First-principles data

DFT-LDA gives CoGa<sub>2</sub>Ru (space group P4/mmm) a formation energy of -0.3 eV/atom.

r2SCAN+D3(BJ)-ATM predicts that Ca4SOF4 (space group C2/m) has a mean electronic relative permittivity of 2.966 and a long-wavelength refractive index (mean over directions) of 1.722.

r2SCAN meta-GGA gives chalcopyrite ZnSnN2 (space group I-42d) (+1% uniaxial strain along [001]) a mean transverse strain of -0.392 %.

DFT (PBEsol) predicts that Mg<sub>3</sub>Se<sub>5</sub>Zn<sub>2</sub> (space group I-4m2) (remark: doubtful: two programs disagree under PBEsol) has a birefringence (extraordinary less ordinary index) of -0.041.